When the (100) Ca2MgSe3 surface (Immm) (t_film = 4.0 Å) is calculated with DFT-r2SCAN, the valence band maximum below the vacuum level is 5.13 eV.
We ran DFT-r2SCAN on W substituting for Mo in TiMoCoAl (F-43m) (1 in 8) and found that its lattice parameter a is 6.137 angstrom, its average bond length at the dopant site (8 nearest neighbors) is 2.655 angstrom and its relative change in volume per atom is 0.002 %.
When a neutral S-on-Sb antisite (S_Sb) (site 3 of 4) in a sheet of Sb4STe5 (20-atom supercell) is calculated with DFT-PBEsol (remark: doubtful), the workfunction is 4.96 eV.
When the (110) ReGaSi surface (P4/nmm) (t_film = 4.5 Å) is calculated with HSEsol (remark: doubtful: it includes the strain energy of another functional's geometry), the surface formation energy is 2.59 J/m^2.
When the (100) surface of SrAu2SnS4 (I222) (6.5 Å film) is calculated with DFT-PBEsol, the valence band maximum below the vacuum level is 5.84 eV.
When Pt substituting for Ni in Sc2MnNi2 (C2/m) (1 in 12) is calculated with DFT-PBEsol, the lattice parameter a is 6.436 angstrom, the cell length b is 7.659 angstrom, the cell length c is 4.034 angstrom, the average bond length at the dopant site (10 nearest neighbors) is 2.689 angstrom and the relative change in volume per atom is 1.518 %.
We ran r²SCAN+SOC on Ga substituting for Si (Ga_Si) in Pd2Si (Fm-3m) (1-in-8 replacement) and found that its substitutional energy is 0.06 eV.
When the (100) surface of Ag3PSe4 (Pmn21) (3.9 Å film) is calculated with rVV10 (remark: doubtful: it includes the strain energy of another functional's geometry), the surface formation energy is 0.53 J/m^2.
When N substituting for C (N_C) (site 2 of 5) in Si8C7Ge (Pmm2) (1-in-14 replacement) is calculated with DFT-r2SCAN, the density of states within about 0.4 eV of the Fermi energy is 0.097 states/eV per atom.
We ran DFT-PBEsol on ScIn2CrO6 (R3) and found that its net spin moment is 0.30 Bohr magnetons per atom.
When a neutral vacancy on the Co sublattice (V_Co) (site 2 of 4) in Sc3ZrCo8 (R3m) (36-atom supercell, referenced to the pure elements) is calculated with DFT (LDA) (remark: doubtful: it includes the strain energy of another functional's geometry), the defect formation enthalpy ΔHf is 2.30 eV.
When the (100) surface of RhZn8 (I4/mmm) (8.2 Å film) is calculated with DFT (LDA) (remark: doubtful), the density of states within about 0.2 eV of the Fermi energy is 0.334 states/eV per atom.
We ran HSE03+SOC on the (001) surface of BaCa2Sn (Cmcm) (9.0 Å film) and found that its computed band gap is 0.00 eV.
When I substituting for Se (I_Se) in Y8SiSe3S4 (R-3m) (1-in-6 replacement) is calculated with DFT-r2SCAN, the lattice parameter a is 8.062 angstrom, the cell length c is 19.72 angstrom, the average bond length at the dopant site (6 nearest neighbors) is 3.117 angstrom and the relative change in volume per atom is 1.608 %.
When Y3PbGeSi2 (P-1) is calculated with DFT-r2SCAN, the mean interatomic distance between lead and its 9 nearest neighbouring atoms is 3.140 angstrom.
When the (100) YNiCu surface (Pmma) (t_film = 10.0 Å) is calculated with DFT-HSE06, the computed band gap is 0.00 eV.